Simulation summary

compound & space group & case & method & result \\
\hline
Nd1 S1 & Fm$\bar{3}$m & - & PBEsol+U & average DOS within approximately ±0.2 eV of the Fermi level 0.513 states/eV per atom; mean Fermi speed 7.079 10⁵ m/s; spin polarization P close to the Fermi level 24.68 %; maximum local spin moment 2.943 μ_B \\
C2 Ca1 In2 & P2/m & using the CaGa$_2$C$_2$ cell parameters & DFT (LDA) & average DOS within approximately ±0.2 eV of the Fermi level 0.336 states/eV per atom \\
Hf1 Ni2 Si2 & I4/mmm & pressurized to 6 GPa & DFT-PBE & average DOS within approximately ±0.2 eV of the Fermi level 0.519 states/eV per atom \\
ordered Hf$_{0.5}$Zr$_{0.5}$SeTe & Pm & - & PBE+D3(BJ) & average DOS within approximately ±0.2 eV of the Fermi level 0.211 states/eV per atom \\
bcc In & - & - & DFT (LDA) & average DOS within approximately ±0.2 eV of the Fermi level 0.454 states/eV per atom; mean Fermi speed 15.23 10⁵ m/s; stiffness matrix element C11 46.40 GPa; stiffness matrix element C12 49.74 GPa; stiffness matrix element C44 11.05 GPa \\
Ge1 Pd1 Si1 Zr1 & Pm & - & DFT-PBEsol & average DOS within approximately ±0.2 eV of the Fermi level 0.517 states/eV per atom \\
Si2 Ti1 W1 & Imm2 & - & DFT-PBE & average DOS within approximately ±0.2 eV of the Fermi level 0.357 states/eV per atom; mean Fermi speed 5.333 10⁵ m/s \\
Re1 Se2 Te2 W1 & P3m1 & - & PBE+rVV10L & average DOS within approximately ±0.2 eV of the Fermi level 0.578 states/eV per atom \\
Ge1 Ta1 & P6$_3$/mmc & - & revTPSS & average DOS within approximately ±0.2 eV of the Fermi level 0.889 states/eV per atom; mean Fermi speed 3.819 10⁵ m/s \\
TiPtAl2 & Fm-3m & -1% uniaxial strain along [110] & AM05 & average DOS within approximately ±0.2 eV of the Fermi level 0.843 states/eV per atom; mean Fermi speed 2.461 10⁵ m/s; spin polarization P close to the Fermi level 45.42 %; maximum local spin moment 1.275 μ_B \\
S2 Se2 V1 Zr1 & Pm & [001] axis strained uniaxially by +2% & DFT (LDA) & average DOS within approximately ±0.2 eV of the Fermi level 0.598 states/eV per atom; spin polarization P close to the Fermi level 51.65 %; maximum local spin moment 0.843 μ_B \\
Au1 In1 Sb2 & P3m1 & - & DFT (LDA) & average DOS within approximately ±0.2 eV of the Fermi level 0.548 states/eV per atom; mean Fermi speed 6.276 10⁵ m/s \\
B2 LaHg & - & (001) plane strained biaxially by -1.5% & DFT-PBEsol & average DOS within approximately ±0.2 eV of the Fermi level 1.349 states/eV per atom; mean Fermi speed 3.523 10⁵ m/s; E$_{strained}$ − E$_{unstrained}$ 2.029 meV per atom; avg. in-plane stress (+ = tension) -0.695 GPa \\
Hg2 Th1 & P6$_3$/mmc & (10$\bar{1}$0) plane strained biaxially by -3.6% & WC & average DOS within approximately ±0.2 eV of the Fermi level 0.606 states/eV per atom \\
Re1 S4 Sn1 & P$\bar{6}$m2 & - & LAK & average DOS within approximately ±0.2 eV of the Fermi level 0.320 states/eV per atom \\
ordered In$_{0.2}$Ga$_{0.8}$P$_{0.2}$Sb$_{0.8}$ & R3m & - & revTPSS & average DOS within approximately ±0.2 eV of the Fermi level 0.063 states/eV per atom \\